First-principles data

At the r²SCAN+rVV10 level, a (11-20)-oriented surface of Ni1 Rh3 Ru4 in P-6m2 (d_slab = 6.7 Å) shows a N(E) within ~0.2 eV of E_F of 1.169 states/eV per atom, a spin polarisation near the Fermi level of -7.28 % and a highest spin moment of any atom of 1.085 μB.